ZrTeSe<sub>2</sub> (space group P-1) by r2SCAN+rVV10 => total magnetic moment per atom 0.00 μB/atom
AlScLa<sub>2</sub>O<sub>6</sub> (space group P2<sub>1</sub>/c) by HSE06 hybrid DFT => theoretical direct gap E<sub>g</sub>^dir 5.93 eV